Computed values

surface reaction MoO<sub>2</sub>F_ads → MoO<sub>2</sub>_ads + F_ads on Mo(110) with 10.7 × 10¹⁴ cm⁻² of preadsorbed O, in-plane cell area 1.12 nm² | RPBE//rev-vdW-DF2 (remark: the layer has a lower arrangement that the search missed; the barrier may be too high, as the path starts above the reactants' lowest state; the surface itself rearranges; the layer rearranges into a higher form than its reference, and a lower one may exist) | transition-state energy relative to that on the clean surface, both referenced to the gas phase 3.18 eV
dissociation of adsorbed HCHO into adsorbed CH<sub>2</sub> and O on Ru(0001) at an EtCp precoverage of 1.9 nm⁻², in-plane cell area 1.59 nm² | optB88-vdW//rev-vdW-DF2 (remark: the same calculation in rev-vdW-DF2 missed its lab check on clean surfaces' barriers; the clean surface's cell may differ in width) | transition-state energy relative to that on the clean surface, both referenced to the gas phase 0.10 eV
reaction Rh(acac)(cod)* → Rh(CH3C(O)CHC(CH2)O)(cod)* + H* on Rh(111) precovered with 10.2 H per nm², 1.57 nm² cell, acac: acetylacetonate, cod: 1,5-cyclooctadiene | RPBE//rev-vdW-DF2 | transition-state energy relative to that on the clean surface, both referenced to the gas phase 0.50 eV